DFT results

* Sr4SiGe3 (Pmm2), Ga substituting for Ge (site 1 of 3), 1 in 12: SG4 (remark: doubtful: it includes the strain energy of another functional's geometry) substitution energy 0.33 eV
* CuIn3Sr (I4mm), La-for-Sr substitution, site fraction 1/5: BEEF-vdW substitution energy -0.26 eV
* chalcopyrite-type AgFeS2, Pb-for-Ag substitution, site fraction 1/16: vdW-DF-cx (remark: doubtful: it includes the strain energy of another functional's geometry) substitution energy -0.46 eV
* CaLiSb (Pnma), Mg-for-Li substitution, site fraction 1/8: HSE06 (remark: doubtful: it includes the strain energy of another functional's geometry) substitution energy 1.35 eV
* SrMgNiGa (R3m), La substituting for Sr, 1 in 8: PET-MAD-S 1.6 (machine-learned potential) substitution energy -0.29 eV
* CoGe2Ni3Si2 (Amm2), Ir-for-Co substitution, site fraction 1/4: N12 substitution energy 0.17 eV
* B8 MgTe, Y-for-Mg substitution, site fraction 1/18: r²SCAN (remark: doubtful) substitution energy -0.77 eV
* Al2CuIr (Cmme), Cd-for-Ir substitution, site fraction 1/8: r²SCAN (remark: doubtful: two programs disagree under PBEsol) substitution energy 4.88 eV
* AlCo4W (P-3m1), Fe-for-Co substitution (site 2 of 3), site fraction 1/24: MACE-MPA-0 (machine-learned potential) substitution energy -0.03 eV
* Pt (I4/mmm), substitutional Lu atom, site fraction 1/36: MS-PBEl (remark: doubtful: it includes the strain energy of another functional's geometry) substitution energy -3.66 eV
* In3Ti5 (P63/mcm), Cd-for-In substitution, site fraction 1/12: r²SCAN substitution energy 0.97 eV
* CuNiP (F-43m), Co-for-Ni substitution, site fraction 1/8: HSE06 (remark: doubtful: it includes the strain energy of another functional's geometry) substitution energy 0.80 eV
* Cl6CsV (F-43m), Mo-for-vanadium substitution, site fraction 1/4: SCAN (remark: doubtful: it includes the strain energy of another functional's geometry) substitution energy 0.94 eV
* Y3In4 (R-3), Cd substituting for In (8-fold site), 1 in 16: PBEsol substitution energy 0.31 eV
* ordered Ge0.75Si0.25 (Pmma), C-for-Ge substitution (site 1 of 3), site fraction 1/24: PET-MAD-S 1.6 (machine-learned potential) substitution energy 2.20 eV
* As4BGa7Sb4 (Amm2), Se-for-As substitution (site 1 of 3), site fraction 1/8: LDA (remark: doubtful: it includes the strain energy of another functional's geometry) substitution energy 0.20 eV
* BaPtZn3 (I4mm), In-for-Zn substitution (5-fold site), site fraction 1/15: mBEEF (remark: doubtful: it includes the strain energy of another functional's geometry) substitution energy -0.25 eV
* BiSbOS2 (Cmme), Se substituting for S (4-fold site), 1 in 12: LDA (remark: doubtful: it includes the strain energy of another functional's geometry) substitution energy 0.25 eV
* Y2PtAg (P4/mmm), Al substituting for Pt, 1 in 8: MACE-MPA-0 (machine-learned potential) substitution energy 1.66 eV
* Ge2IrSr (C2/c), Ca-for-Sr substitution, site fraction 1/8: PBEsol substitution energy 0.06 eV
* LaCu7O12 (Im-3), Cd substituting for Cu (6-fold site), 1 in 14: optPBE-vdW (remark: doubtful: it includes the strain energy of another functional's geometry) substitution energy 0.13 eV
* FeSn2 (I4/mcm), Ti-for-Fe substitution, site fraction 1/8: optB88-vdW (remark: not the ground state; doubtful: it includes the strain energy of another functional's geometry) substitution energy -0.65 eV
* As2GeRb2 (Ibam), S-for-As substitution, site fraction 1/12: HSE06 substitution energy -0.38 eV
* O4SiZn2-V, As-for-O substitution (site 1 of 4), site fraction 1/16: HSE06 substitution energy 7.51 eV